HSE06 predicts that trigonal Al2 In1 P2 Sb1 in P3m1 (+1.2% equibiaxial strain in (0001)) has a computed minimum direct band gap of 0.346 eV.
v2-sregTM gives cubic Co2 Pb1 Sc1 in Fm3̄m a density of electronic states g(E) within roughly 0.2 eV on either side of the Fermi level of 0.407 states/eV per atom, an avg. Fermi velocity v_F of 4.425 10⁵ m/s, a spin polarisation near the Fermi level of 45.74 % and a highest spin moment of any atom of 0.786 μ_B.
r2SCAN predicts that trigonal Mg1 S4 Se2 Zn5 in P3m1 (-2% equibiaxial strain in (0001)) has a cell length a of 3.820 Å, a c-axis lattice parameter of 19.48 Å, a density of 4.299 g cm⁻³, a mean nearest-neighbor separation of 2.356 Å, a smallest first-neighbour distance of selenium of 2.399 Å and a longest Se–neighbour distance in the first coordination sphere of 2.466 Å.
LDA predicts that monoclinic Au1 Br1 Cl1 I1 Na4 in P2/m (uniaxial strain ε = +1.6% along [001]) has a volume per atom of 24.7 Å³/atom.
evGW0@PBEsol gives monoclinic Al2 F1 H5 in C2 a computed band gap E_g of 5.62 eV.
r²SCAN+rVV10 predicts that GaScSeTe2 in R-3m has a formation energy of -0.89 eV per atom.
HSE06 gives Ag2InGaSSe3 in P1 a computed band gap E_g of 1.33 eV.
PET-OMat-S (machine-learned potential) predicts that RbMgBiBr6 in P312 (on the lattice of CsMgBiBr6) (remark: without LO-TO splitting) has a highest optical phonon frequency at Γ of 219 cm-1.
HSE06 predicts that orthorhombic Bi1 Fe2 O8 Sb1 in Immm (uniaxial strain ε = +2.4% along [100]) has a lowest optical-branch frequency at the BZ center (negative for an imaginary mode) of 80.63 cm-1.
HSEsol gives tetragonal C2 Cr1 Mo1 Ti1 V1 in P4mm a computed band gap E_g of 0.00 eV.
r2SCAN gives rhombohedral Ag1 Al4 in R3̄m (uniaxial strain ε = +1% along [112̄0]) a volume per atom of 16.3 Å³/atom.
MACE-MPA-0 (machine-learned potential) gives Ga2AlB2N5 in Cm a compression modulus of 213 GPa.
PBEsol+DMFT gives hexagonal Cr1 Ni5 in P6̄2m a maximum long-time d-shell magnetic moment in the paramagnetic phase of 2.174 μ_B, a maximum instantaneous local moment of a d shell of 2.914 μ_B and a m*/m_band of 2.519.
HSE12s gives tetragonal Ag1 Cd4 La1 Mg1 in P4/mmm a computed band gap E_g of 0.00 eV.
sX-LDA predicts that trigonal Cd2 Hg1 Se3 in P3m1 has a computed minimum direct band gap of 0.621 eV.
HSE06+D3 gives GeF4 in I-43m (at 3 GPa) a lowest optical-branch frequency at the BZ center (negative for an imaginary mode) of 174.1 cm-1.